Compound  Symmetry  Case  Theory  Remark  Result
InAgTe2(101) slab  #122  Te-terminated, with In, Te and In beneath, from the bulk band edges  r²SCAN+rVV10  -  ionization energy 5.20 eV
In2Cu2Te3S  #5  Te antisite on the S site (TeS), in the growth environment that most promotes this defect  r²SCAN+rVV10 with HSE06 band edges  -  formation energy with Fermi level at valence band top (charge 0) -0.02 eV
V2S3(010) slab  #2  VS2-terminated, with V2S2 beneath  r2SCAN meta-GGA  -  surface energy 0.76 J/m2
Pd25Ge9(10-10) slab  #147  Pd-terminated, with Pd and Pd4Ge3 beneath  r2SCAN meta-GGA  -  work function 4.74 eV
m-ZrO2  -  complex of a Nb dopant on a Zr site and a Ca dopant on a Zr site (NbZr–CaZr)  HSE06 hybrid DFT  shallow levels aren't counted  lowest stable charge -3 e
HfSiO4  #141  F dopant on an O site (FO)  r2SCAN meta-GGA  the host may rearrange around F_O(-1)  transition level above valence band (+1/-1) 4.65 eV
AlGaCu2O4  #164  H interstitial defect (H_i), in the growth environment that most promotes this defect  r²SCAN with HSE06 band edges  -  formation energy with Fermi level in mid gap 1.80 eV
m-HfO2  -  complex of a N dopant on an O site and an In dopant on a Hf site (NO–InHf)  HSE06 hybrid DFT  -  binding energy (positive if they attract) (In_Hf(0) + N_O(+4) → In_Hf–N_O(+4)) 1.79 eV; binding energy (positive if they attract) (In_Hf(-1) + N_O(+4) → In_Hf–N_O(+3)) 1.63 eV; binding energy (positive if they attract) (In_Hf(-1) + N_O(+2) → In_Hf–N_O(+1)) 0.95 eV; binding energy (positive if they attract) (In_Hf(-1) + N_O(-1) → In_Hf–N_O(-2)) -0.21 eV